## an O vacancy near the interface of amorphous La2O3 on amorphous SiO2, 0.3 Å into the amorphous SiO2 from interface 1, at a site bonded to 2 La + 1 Si
HISS results
remark: one site in one model; a metastable level in HSE06; the same calculation in HSE06 missed its lab check
transition level above valence band of amorphous La2O3 (+1/0): 2.69 eV